DFT results

Compound	Case	Functional	Remark	Result
diffusion of Hf in the plane of the coincidence interface of Cu(111) with Si-terminated 3C-SiC(111)	coincidence-site match of 13:9 surface cells, θ = 13.9°, SiC strain -1.4%, -1.4%	DFT (PBEsol)	the same calculation in r2SCAN missed its lab check; an idealized interface	activation energy for diffusion along [-101] (including any defect formation energy) 2.15 eV; activation energy for diffusion along [1-21] (including any defect formation energy) 2.15 eV; activation energy in the easiest direction minus the bulk value 0.40 eV; difference between grain-boundary and bulk activation energies plus segregation energy (lowest-barrier direction) -0.48 eV
Cu interface diffusion at the Rh(111) ∥ α-quartz SiO₂(0001) CSL interface (O-terminated)	coincidence-site match of 13:4 surface cells, θ = 13.9°, SiO₂ strain -1.5%, -1.5%	DFT (PBEsol)	the same calculation in r2SCAN missed its lab check; an idealized interface	activation energy for diffusion along [-101] (including any defect formation energy) 1.73 eV; activation energy for diffusion along [1-21] (including any defect formation energy) 1.73 eV; activation energy in the easiest direction minus the bulk value -2.05 eV; difference between grain-boundary and bulk activation energies plus segregation energy (lowest-barrier direction) -2.68 eV
N diffusion along the Σ11 (332)[1-10] symmetric tilt grain boundary in bcc Mo	-	DFT (PBEsol)	the same calculation in r2SCAN missed its lab check	activation energy for diffusion along [1-10] (including any defect formation energy) 2.16 eV; activation energy for diffusion along [11-3] (including any defect formation energy) 1.49 eV; activation energy in the easiest direction minus the bulk value 0.70 eV; difference between grain-boundary and bulk activation energies plus segregation energy (lowest-barrier direction) -1.57 eV
In diffusion in bulk hcp Ru	-	r2SCAN meta-GGA	this method missed its lab check	activation energy for diffusion (including any defect formation energy) 4.77 eV
O diffusion along the Σ13 (431)[-111] symmetric tilt grain boundary in fcc Cu	-	RPBE	the same calculation in r2SCAN missed its lab check	activation energy for diffusion along [-111] (including any defect formation energy) 0.54 eV; activation energy for diffusion along [2-57] (including any defect formation energy) 0.89 eV; activation energy in the easiest direction minus the bulk value 0.07 eV; difference between grain-boundary and bulk activation energies plus segregation energy (lowest-barrier direction) -0.98 eV
O diffusion along the coincidence interface of Ru(0001) with N-terminated TiN(111)	coincidence-site match of 16:13 surface cells, θ = 13.9°, TiN strain 0.3%, 0.3%	RPBE	the same calculation in r2SCAN missed its lab check; an idealized interface; some host atoms leave their sites in the lowest form	activation energy for diffusion along [2-1-10] (including any defect formation energy) 2.83 eV; activation energy for diffusion along [01-10] (including any defect formation energy) 2.83 eV; activation energy in the easiest direction minus the bulk value 1.84 eV; difference between grain-boundary and bulk activation energies plus segregation energy (lowest-barrier direction) -0.19 eV
La diffusion in bulk Rh	-	r2SCAN meta-GGA	this method missed its lab check	activation energy for diffusion (including any defect formation energy) 2.70 eV
S diffusion along the coincidence interface of Cu(111) with bcc Ta(110)	14:10 coincidence cell, rotation angle 10.2°, Ta strained by 3.1% and -2.7%	DFT (PBEsol)	the same calculation in r2SCAN missed its lab check; an idealized interface	activation energy for diffusion along [-101] (including any defect formation energy) 1.92 eV; activation energy for diffusion along [1-21] (including any defect formation energy) 1.92 eV; activation energy in the easiest direction minus the bulk value 0.31 eV; difference between grain-boundary and bulk activation energies plus segregation energy (lowest-barrier direction) -1.17 eV
O diffusion along the Σ5 (001) twist grain boundary in bcc W	-	DFT (PBEsol)	the same calculation in r2SCAN missed its lab check	activation energy for diffusion along [310] (including any defect formation energy) 1.01 eV; activation energy for diffusion along [-130] (including any defect formation energy) 1.01 eV; activation energy in the easiest direction minus the bulk value 0.81 eV; difference between grain-boundary and bulk activation energies plus segregation energy (lowest-barrier direction) -2.30 eV
H interface diffusion at the Ir(111) ∥ α-quartz SiO₂(0001) CSL interface (O-terminated)	coincidence-site match of 13:4 surface cells, θ = 13.9°, SiO₂ strain -0.4%, -0.4%	RPBE	the same calculation in r2SCAN missed its lab check; an idealized interface	activation energy for diffusion along [-101] (including any defect formation energy) 0.60 eV; activation energy for diffusion along [1-21] (including any defect formation energy) 0.60 eV; activation energy in the easiest direction minus the bulk value 0.29 eV; difference between grain-boundary and bulk activation energies plus segregation energy (lowest-barrier direction) -1.79 eV
bulk diffusion of P in Ir	-	r2SCAN meta-GGA	this method missed its lab check	activation energy for diffusion (including any defect formation energy) 2.13 eV
Pd diffusion along the coincidence interface of Rh(111) with Al-terminated α-Al2O3(0001)	matched at 3:1 surface cells, rotated by 30°, Al2O3 strained by -2.2% and -2.2%	r2SCAN meta-GGA	this method missed its lab check; an idealized interface; the cell's two interfaces act on each other across the thin layer	activation energy for diffusion along [-101] (including any defect formation energy) 2.55 eV; activation energy for diffusion along [1-21] (including any defect formation energy) 2.55 eV; activation energy in the easiest direction minus the bulk value -1.02 eV; difference between grain-boundary and bulk activation energies plus segregation energy (lowest-barrier direction) -1.21 eV
P diffusion along the coherent interface of Rh(111) with Ru(0001)	1:1 coincidence cell, rotation angle 0°, Ru strained by -0.6% and -0.6%	RPBE	the same calculation in r2SCAN missed its lab check; an idealized interface	activation energy for diffusion along [-101] (including any defect formation energy) 1.78 eV; activation energy for diffusion along [1-21] (including any defect formation energy) 1.78 eV; activation energy in the easiest direction minus the bulk value -0.12 eV; difference between grain-boundary and bulk activation energies plus segregation energy (lowest-barrier direction) -0.16 eV
S diffusion along the coincidence interface of Ir(111) with bcc Ta(110)	6:5 coincidence cell, rotation angle 19.5°, Ta strained by 0.8% and -1.3%	RPBE	the same calculation in r2SCAN missed its lab check; an idealized interface; metastable, as the host can rebuild around the defect; the defect probably lies lower away from the interface	activation energy for diffusion along [-101] (including any defect formation energy) 0.51 eV; activation energy for diffusion along [1-21] (including any defect formation energy) 0.51 eV